Within r2SCAN+rVV10, an α-In2Se3-type AlInS3 monolayer ordered S-Al-S-In-S upward (homogeneous switching, fixed lattice constants, start: fourfold cation beneath, sixfold above, s = all-atom path length, polar state with fourfold cation beneath) (remark: not checked against measurements) is found to have an out-of-plane offset of the central anion from the metals' mean height, positive upward, at s = 0.34 Å of 0.23 Å, an out-of-plane offset of the central anion from the metals' mean height, positive upward, at s = 0.68 Å of 0.20 Å, an out-of-plane offset of the central anion from the metals' mean height, positive upward, at s = 1.13 Å of 0.15 Å, an out-of-plane offset of the central anion from the metals' mean height, positive upward, at s = 1.48 Å of 0.09 Å, an out-of-plane offset of the central anion from the metals' mean height, positive upward, at s = 1.85 Å of 0.01 Å and an out-of-plane offset of the central anion from the metals' mean height, positive upward, at s = 2.25 Å of -0.08 Å.